Calculated properties

When the gas-phase dissociative ionization e⁻ + Hf(MeCp)(NMe2)3 → Hf(MeCp)(NMe2)2 + NMe2⁺ + 2 e⁻ is calculated with PBE0-D3(BJ)//ωB97X-D3(BJ) (remark: not checked against measurements; a ground state's spin is unsure; the ion is taken intact, though it has a lower isomer), the thermochemical threshold energy at 0 K is 12.42 eV. We ran PBE0-D3(BJ)//ωB97X-D3(BJ) on the gas-phase dissociative ionization e⁻ + Ru(CO)3(py) → Ru(CO)3 + pyridine⁺ + 2 e⁻ (py: pyridine) (remark: not checked against measurements) and found that its thermochemical threshold energy at 0 K is 10.57 eV. We ran ωB97M-V//ωB97X-D3(BJ) on the gas-phase dissociative electron attachment e⁻ + Ti(NH2)2(NMe2) → Ti(NH2)2⁻ + NMe2 (remark: not checked against measurements) and found that its thermochemical threshold energy at 0 K is 3.11 eV. We ran r²SCAN-D4//ωB97X-D3(BJ) on the gas-phase dissociative electron attachment e⁻ + Se(OMe)2 → Se(OMe)⁻ + OCH3 (remark: not checked against measurements) and found that its thermochemical threshold energy at 0 K is 0.48 eV. When the gas-phase ion-pair dissociation e⁻ + PbF₄ → PbF₃⁺ + F⁻ + e⁻ is calculated with r²SCAN-D4//ωB97X-D3(BJ) (remark: not checked against measurements), the thermochemical threshold energy at 0 K is 10.62 eV. When the EI fragmentation BCl₂(AsH₃) + e⁻ → [AsH₃]⁺ + BCl₂ + 2e⁻ (gas phase) is calculated with ωB97M-V//ωB97X-D3(BJ) (remark: not checked against measurements), the thermochemical threshold energy at 0 K is 10.09 eV. We ran ωB97M-V//ωB97X-D3(BJ) on dissociative electron capture by gaseous CF₃CF₂CH₃ to give CH₃CFCF₃⁻ and atomic fluorine (parent molecule: 1,1,1,2,2-pentafluoropropane) (remark: not checked against measurements) and found that its thermochemical threshold energy at 0 K is 3.78 eV. When the gas-phase ion-pair process e⁻ + Rh(NH₂)(OAc)₂ → Rh(NH₂)(OAc)⁺ + OAc⁻ + e⁻ is calculated with B2GP-PLYP-D3(BJ)//ωB97X-D3(BJ) (remark: not checked against measurements), the thermochemical threshold energy at 0 K is 8.18 eV. When the gas-phase ion-pair formation e⁻ + InMe2(OSiMe3) → InMe(OSiMe3)⁺ + CH3⁻ + e⁻ is calculated with PBE0-D3(BJ)//ωB97X-D3(BJ) (remark: not checked against measurements), the thermochemical threshold energy at 0 K is 9.00 eV. We ran r²SCAN-D4//ωB97X-D3(BJ) on the gas-phase dissociative ionization e⁻ + GaMe2(CF3) → GaMe(CF3)⁺ + CH3 + 2 e⁻ (remark: not checked against measurements) and found that its thermochemical threshold energy at 0 K is 10.06 eV. When the SiH₂(SH) + H⁻ channel of DEA to gaseous SiH₃(SH) is calculated with r²SCAN-D4//ωB97X-D3(BJ) (remark: not checked against measurements), the thermochemical threshold energy at 0 K is 2.93 eV. When electron-attachment-induced OH loss from gas-phase Ni(OH)₂ giving Ni(OH)⁻ is calculated with ωB97M-V//ωB97X-D3(BJ) (remark: not checked against measurements; a ground state's spin is unsure), the thermochemical threshold energy at 0 K is 3.05 eV. We ran B2GP-PLYP-D3(BJ)//ωB97X-D3(BJ) on the gas-phase ion-pair formation e⁻ + In(tBu)2 → In(tBu)⁻ + tBu⁺ + e⁻ (remark: not checked against measurements) and found that its thermochemical threshold energy at 0 K is 7.13 eV. When the gas-phase dissociative electron attachment e⁻ + WO(OMe) → WO + OCH3⁻ is calculated with CCSD(T)//ωB97X-D3(BJ) (remark: not checked against measurements; a ground state's spin is unsure), the thermochemical threshold energy at 0 K is 2.79 eV. When the gas-phase ion-pair dissociation e⁻ + RhH(CO)₃ → Rh(CO)₃⁺ + H⁻ + e⁻ is calculated with CCSD(T)//ωB97X-D3(BJ) (remark: not checked against measurements), the thermochemical threshold energy at 0 K is 9.76 eV. We ran ωB97M-V//ωB97X-D3(BJ) on the gas-phase dissociative ionization e⁻ + GaMe2(Me-amd) → GaMe2 + Me-amd⁺ (rearranged) + 2 e⁻ (Me-amd: N,N'-dimethylacetamidinato) (remark: not checked against measurements) and found that its thermochemical threshold energy at 0 K is 12.33 eV.